Computed values

compound; space group; case; method; density of states within about 0.2 eV of the Fermi energy [states/eV per atom]; E_strain [meV atom⁻¹]; mean in-plane stress σ_∥ (positive = tensile) [GPa]
tetragonal RuCuAl4; P4/mmm, tetragonal; biaxially strained by +0.75% in the (001) plane; DFT (PBEsol); 0.451; 0.801; 1.194